First-principles data

We ran DFT-r2SCAN on PtZnBi(331) surface in F-43m and found that its E_surf is 0.68 J/m².
We ran the study of a defect (r2SCAN, against HSE06's band edges, with one trapped carrier's self-interaction removed) on Mg_i in MgGaAlO4 in P4122 and found that its E_form (mid-gap Fermi level, growth conditions favoring the defect) is 2.52 eV and its interstitial E_f at EF = Eg/2 (elemental chemical potential) is 0.25 eV.
When InAs2Te in P4/mmm is calculated with r2SCAN+rVV10, the bulk modulus B is 69 GPa.
When a neutral O vacancy in InVO2 in C2/m (O-rich) is calculated with DFT-r2SCAN, the formation enthalpy is 4.43 eV.
When ZnMn4S8 in R-3m is calculated with DFT-r2SCAN, the mass per unit volume is 3.70 g cm⁻³, the E_compound − E_competing phases is 67 meV/atom, the cohesive energy of the solid is 3.72 eV atom⁻¹ and the density of states at the Fermi level is 0.21 per eV per atom.
We ran r2SCAN+rVV10 on AlSbTe in Pnma and found that its mass per unit volume is 4.95 g cm⁻³, its E_compound − E_competing phases is 30 meV/atom and its cohesive energy of the solid is 3.33 eV atom⁻¹.
We ran r2SCAN+D4 on Dy3NSe3 in Pnma and found that its E_form is -2.17 eV atom⁻¹.
We ran DFT-r2SCAN on SrMg4Pd in Pmma and found that its net magnetic moment μ is 0.00 μB/atom.